HSE06 gives Mg4RhCd (P4/mmm) a density of states within about 0.2 eV of the Fermi level of 0.263 states/eV per atom. HISS gives RuPt (Pmmn) a density of states within about 0.2 eV of the Fermi level of 0.647 states/eV per atom and a mean Fermi velocity of 6.494 10⁵ m/s. r2SCAN gives TaSc2Ru3 (P4/mmm) (fixed TaTi2Ru3 cell) a density of states within about 0.2 eV of the Fermi level of 0.266 states/eV per atom. r2SCAN gives SnGe5C2 (R3m) (-1.5% biaxial strain in the (0001) plane) a density of states within about 0.2 eV of the Fermi level of 0.060 states/eV per atom, an energy relative to the unstrained cell of 5.122 meV/atom and a mean in-plane stress, positive in tension of -3.020 GPa. MS-PBEl predicts that Sr2FeAgO6 (R-3) has a density of states within about 0.2 eV of the Fermi level of 0.312 states/eV per atom, a spin polarisation near the Fermi level of -24.13 % and a largest spin moment on one atom of 2.612 μB. r2SCAN gives Ca2Sn2SiP (P4mm) a density of states within about 0.2 eV of the Fermi level of 0.350 states/eV per atom, a Drude plasma energy (mean over directions) of 3.512 eV, a Drude plasma energy (in the basal plane) of 3.983 eV, a Drude plasma energy (along c) of 2.298 eV, a resistivity times mean free path, ρλ (mean over directions) of 25.63 10⁻¹⁶ Ω m² and a resistivity times mean free path, ρλ (in the basal plane) of 20.14 10⁻¹⁶ Ω m². r2SCAN predicts that Rh2Ni3 (Immm) (biaxially strained by -0.5% in the (100) plane) has a density of states within about 0.2 eV of the Fermi level of 0.967 states/eV per atom, a spin polarisation near the Fermi level of -62.73 %, a largest spin moment on one atom of 0.952 μB, an energy relative to the unstrained cell of 0.826 meV/atom and a mean in-plane stress, positive in tension of -2.219 GPa. HSE06 gives Nb3MoRu2 (Cmmm) (biaxially strained by +1.5% in the (001) plane) a density of states within about 0.2 eV of the Fermi level of 0.410 states/eV per atom, an energy relative to the unstrained cell of 10.75 meV/atom and a mean in-plane stress, positive in tension of 7.184 GPa. PBEsol gives Ta4Ga2CN (P-3m1) a density of states within about 0.2 eV of the Fermi level of 0.449 states/eV per atom. r2SCAN predicts that Ti2Rh4SiGe (Cmmm) ((001) biaxial strain, ε∥ = +1.5%, ε⊥ = 0) has a density of states within about 0.2 eV of the Fermi level of 0.361 states/eV per atom, an energy relative to the unstrained cell of 10.44 meV/atom and a mean in-plane stress, positive in tension of 7.761 GPa. PBEsol gives MnFe2Pt3 (P2/m) (fixed MnFe2Ni3 cell) (remark: doubtful) a density of states within about 0.2 eV of the Fermi level of 1.178 states/eV per atom, a spin polarisation near the Fermi level of 2.11 % and a largest spin moment on one atom of 1.538 μB. LDA predicts that GeSe2 (R-3m) (on the lattice of PtSe2) has a density of states within about 0.2 eV of the Fermi level of 0.520 states/eV per atom and a mean Fermi velocity of 4.683 10⁵ m/s.